DFT (r2SCAN) gives a Zn atom (bonded to 3 O; 3.89 Å from the defect) at an O vacancy holding one H (charge +1; as H on metal; the missing O was bonded to 4 Zn; nearest metals Zn at 1.7 Å, Zn at 2.1 Å, Zn at 2.8 Å, Zn at 3.2 Å and Zn at 3.6 Å) in amorphous Ga-Zn oxide (Ga:Zn = 1:5) (remark: not checked against measurements; a learned potential made the glass; includes a lasting rearrangement of the glass; without the cell's charged background, about 0.2 eV higher per unit of positive charge; with the core hole its sign may differ) a Zn 1s binding energy shift in the initial-state approximation, relative to the Zn mean in the pristine film of 0.81 eV and a change in the atom's initial-state Zn 1s binding energy on introducing the defect of 0.25 eV.

a mean-field microkinetic model on rev-vdW-DF2 (worse than guessing on published processes) predicts that thermal ALD of Ir on Ir(111) from Ir(MeCp)(cod), then (CH3)3CNH2 (doses: 10 Pa for 2 s then 100 Pa for 10 s, with 5 s purges, cod: 1,5-cyclooctadiene) (remark: this model missed its lab check; the model has no sink for the precursor's carbon, so any that stays limits growth; no growth of Ir, with solid C favoured; that may be false, as this functional puts deposition too far uphill) has a net areal density of Ir atoms added per cycle at 100 °C of 0.00 atoms/nm², a net areal density of Ir atoms added per cycle at 200 °C of 0.00 atoms/nm², a net areal density of Ir atoms added per cycle at 300 °C of 0.00 atoms/nm² and a net areal density of Ir atoms added per cycle at 400 °C of 0.00 atoms/nm².

transition-state theory on RPBE//r2SCAN+rVV10 predicts that the reaction SiH3CH3(g) → SiH3* + CH3* (dissociative adsorption) at the two atoms of one dimer (bare Si and bare Si) on otherwise Cl-passivated Si(001)-(2 × 1) surface (calculated in a cell of 2.36 square nanometers) (remark: r2SCAN+rVV10 missed its lab check on barriers; a higher saddle may lie on the way) has a log10 reaction rate (s⁻¹ per free site, from the gas, 1 Torr, 400 °C) of -9.3, a log10 reaction rate (s⁻¹ per free site, from the gas, 1 Torr, 600 °C) of -6.8, a log10 reaction rate (s⁻¹ per free site, from the gas, 1 Torr, 800 °C) of -5.2 and a log10 reaction rate (s⁻¹ per free site, from the gas, 1 Torr, 1000 °C) of -4.0.

DD-r2SCAN predicts that interstitial Si in quartz (silicon dioxide) (space group P3₂21, trigonal) (net magnetization 0 μB (q = +4), 1 μB (q = +3), metastable geometry for q = +4) (remark: one charge is never the lowest (negative U); an unsure charge correction; one vibration describes it poorly; such barriers missed their lab check, and real ones can be far lower) has a classical hole-capture energy barrier from the crossing of the configuration-coordinate curves, initial charge +3 of 0.03 eV and an activation barrier for capture of a hole at charge +3, Marcus model of 0.01 eV.

PBE0-D3(BJ)//ωB97X-D3(BJ) gives the formation of the WF₂Cl⁺/F⁻ ion pair in electron collisions with free WF₃Cl molecules (remark: not checked against measurements; a ground state's spin is unsure) a 0 K thermochemical threshold energy of 10.08 eV.

rev-vdW-DF2//r2SCAN+rVV10 predicts that the reaction Hf(NMe2)4 → C8H23HfN4* + H* (by C-H scission; Hf(NMe2)4 = tetrakis(dimethylamido)hafnium) at a full inhibitor layer of N,N-dimethylaniline (bound by PhNMe2 → C8H10N* + ½ H2; 2.0 per nm²) on clean tungsten (110) surface (cell footprint 1.48 nm²) (remark: not checked against measurements) has an energy of the transition state with respect to the separated reactants of 0.72 eV, an activation energy Ea referenced to the adsorbed state of 1.48 eV, a transition-state energy difference between the inhibited and uninhibited surfaces (inhibited − uninhibited, each at its best site) of 3.76 eV and an energy of the adsorbed products relative to the separated reactants of -0.05 eV.

HSE06 on r2SCAN+rVV10 geometries gives Y,Ta-codoped polar orthorhombic ZrO₂ (Pca2₁) with 6.25% Y and 6.25% Ta on the cation sites (on a (001) polar-phase template at +2% epitaxial strain, in its own energetically favored orientation, one Zr₂₈Y₂Ta₂O₆₄ quasirandom configuration) (remark: not checked against measurements) a calculated VBM–CBM gap (counting any defect levels) of 5.29 eV.

rev-vdW-DF2 on r2SCAN+rVV10 geometries predicts that one HCl molecule in Si₃₆N₂₂C₂₈H₅₄ model of a-SiCN:H at 39 at% H (most stable location in one simulation box, center-to-nearest-atom distance in undisturbed glass: 2.69 Å, shortest H···H contact: 1.48 Å) (remark: not checked against measurements; the glass is a bond-switching model; for the intact gas, which may also react with the glass) has an incorporation energy relative to the isolated gas species (negative if bound) of -0.48 eV.

r2SCAN+rVV10 gives the reaction SiH2Cl2(g) → SiHCl2* + H* (dissociative adsorption) at the two atoms of one dimer (bare Ge and bare Ge) on clean (2×1)-reconstructed Si₀.₇₅Ge₀.₂₅(001) under −1.0% epitaxial strain, matched to Si (cell cross-section 2.36 nm² parallel to the surface) (remark: one random arrangement of the alloy) a product-state bond length of the newly formed Si–Ge bond of 2.37 Å and a product-state bond length of the newly formed H–Ge bond of 1.54 Å.

DFT (r2SCAN) predicts that a Zn atom (bonded to 5 O; 3.81 Å from the defect) at an O vacancy holding one H (charge +1; as H on metal; the missing O was bonded to 1 In, 1 Ga and 2 Zn; nearest metals Ga at 1.9 Å, Zn at 2.0 Å, Zn at 2.4 Å, In at 2.8 Å and Zn at 3.6 Å) in amorphous multicomponent oxide with In, Ga and Zn cations in a mole ratio of 1:3:6 (remark: not checked against measurements; a learned potential made the glass; without the cell's charged background, about 0.2 eV higher per unit of positive charge; with the core hole its sign may differ) has a Zn 1s binding energy shift in the initial-state approximation, relative to the Zn mean in the pristine film of -0.07 eV and a change in the atom's initial-state Zn 1s binding energy on introducing the defect of 0.02 eV.

HISS gives vacant O site near the junction of HfO₂ with the (001) surface of Si (d = 0.3 Å into a-HfO₂ from interface #1, Si(001) (upper face)/HfO₂, site CN = 1 (Hf) + 2 (Si)) (remark: one site in one model; one charge is only metastable; the defect moves or rebonds away from this site; a nearby site is lower; the same calculation in HSE06 missed its lab check) a +1/0 CTL with respect to the VBM of Si of -0.37 eV.

r2SCAN + SOC gives SrZn5 (space group Pnma) (r2SCAN structure, axes b < c < a) a ballistic conductance per unit area across the (001) plane of 0.368 ×10¹⁵ S/m², a ballistic conductance per unit area across the (100) plane of 0.360 ×10¹⁵ S/m², a ballistic conductance per unit area across the (010) plane of 0.383 ×10¹⁵ S/m², a ballistic conductance per unit area across the (110) plane of 0.376 ×10¹⁵ S/m², a ballistic conductance per unit area across the (101) plane of 0.376 ×10¹⁵ S/m² and a ballistic conductance per unit area across the (011) plane of 0.383 ×10¹⁵ S/m².